{"compound": "AgGePS", "space_group": "Pca2_1, #29", "method": "r2SCAN+rVV10", "net moment [μB per atom]": 0.00}
{"compound": "Na3CaMnN3", "space_group": "C2/m, #12", "method": "r2SCAN", "density [g/cm³]": 2.48, "energy above competing phases [meV/atom]": 78, "cohesive energy [eV/atom]": 3.30, "states at Fermi level [per eV per atom]": 0.31}
{"compound": "CrCoSi", "space_group": "Pnma, #62", "method": "r2SCAN", "volume [Å³ per atom]": 12.0}
{"compound": "Hg2CdTe2S", "space_group": "Cmc2_1, #36", "method": "r2SCAN+rVV10", "density [g/cm³]": 7.10, "energy above competing phases [meV/atom]": 56, "cohesive energy [eV/atom]": 2.13}
{"compound": "Ti2ReOs", "space_group": "Fm-3m, #225", "method": "r2SCAN+rVV10", "shear modulus [GPa]": 117, "Young's modulus [GPa]": 305}
{"compound": "SrMg2O3", "space_group": "Immm, #71", "method": "a learned potential, harmonic, on a structure that the potential relaxed and DFT didn't", "lowest optical phonon at Γ (negative if imaginary) by a learned potential [cm⁻¹]": 120, "highest phonon at Γ without the LO shift by a learned potential [cm⁻¹]": 574, "lowest phonon among the waves that double the cell (negative if imaginary) by a learned potential [cm⁻¹]": 72, "most imaginary phonon (negative, or 0 if there is none) by a learned potential [cm⁻¹]": 0, "top of the phonon spectrum by a learned potential [cm⁻¹]": 711, "mean phonon frequency by a learned potential [cm⁻¹]": 352}
{"compound": "NaBi4Te7", "space_group": "P-3m1, #164", "method": "r2SCAN+rVV10", "density [g/cm³]": 7.14, "energy above competing phases [meV/atom]": 47, "cohesive energy [eV/atom]": 2.72, "states at Fermi level [per eV per atom]": 0.47}
{"compound": "FeCd11As24", "space_group": "C222, #21", "system": "(001)-oriented surface", "method": "r2SCAN+rVV10", "surface energy [J/m²]": 1.04}
{"compound": "MgIn2S4", "space_group": "C2/m, #12", "method": "r2SCAN+rVV10", "density [g/cm³]": 4.28, "energy above competing phases [meV/atom]": 49, "cohesive energy [eV/atom]": 3.77, "experimental value": "MgIn2S4 (spinel, Fd-3m): density 4.132 g/cm³ (X-ray density)"}
{"compound": "orthorhombic LaYO3", "method": "HSE06", "volume [Å³ per atom]": 15.2}
{"compound": "Ti2Si", "space_group": "I4/mcm, #140", "method": "r2SCAN", "bulk modulus [GPa]": 149}
{"compound": "AgCuAl2Te4", "space_group": "I-4, #82", "system": "(102)-oriented surface", "method": "r2SCAN", "surface energy [J/m²]": 0.39}
{"compound": "BaRh2Ge4S6", "space_group": "Pbca", "system": "start: r²SCAN", "method": "GW (G0W0 from r2SCAN)", "calculated band gap [eV]": 2.12}
{"compound": "Ta5Al3C", "space_group": "P6_3/mcm, #193", "method": "r2SCAN", "net moment [μB per atom]": 0.00}
{"compound": "SrWO4", "space_group": "P2_1/c, #14", "system": "(001)-oriented surface", "method": "r2SCAN+rVV10", "ionization potential [eV]": 6.45}
{"compound": "Zr2Pd3Cu", "space_group": "P4mm, #99", "method": "r2SCAN", "shear modulus [GPa]": 59, "Young's modulus [GPa]": 158}
{"compound": "Ga7AlSe20", "space_group": "Cm, #8", "method": "rev-vdW-DF2", "density [g/cm³]": 4.98, "energy above competing phases [meV/atom]": 20}
{"compound": "V6MnGe", "space_group": "Pm-3", "method": "r2SCAN", "bulk modulus [GPa]": 166}
{"compound": "Hf2Ta2Rh", "space_group": "I4/mmm, #139", "method": "r2SCAN", "volume [Å³ per atom]": 18.3}
{"compound": "Y2TlPb3", "space_group": "Amm2, #38", "method": "r2SCAN", "bulk modulus [GPa]": 54}
{"compound": "Ti8C3N2", "space_group": "C2/m, #12", "method": "r2SCAN", "calculated band gap [eV]": 0.00}
{"compound": "NiOsO4", "space_group": "Cmmm", "method": "r2SCAN", "largest atomic moment [μB]": 1.43, "magnetisation [T]": 0.18, "size of the spin polarisation at Fermi level [%]": 32, "lead of parallel spins over the best other order [meV per magnetic atom]": 28}
{"compound": "Ag2CdGeTe3Se", "space_group": "P1, #1", "method": "the study of doping limits (r2SCAN+rVV10, against HSE06's band edges)", "p-type doping limit above the valence-band top [eV]": 0.18, "n-type doping limit below the conduction-band bottom [eV]": 0.39, "higher doping limit [eV]": 0.39}
{"compound": "Ag24NiSb7O32", "space_group": "C2, #5", "method": "r2SCAN", "remark": "the magnetic order is undecided", "net moment [μB per atom]": 0.02}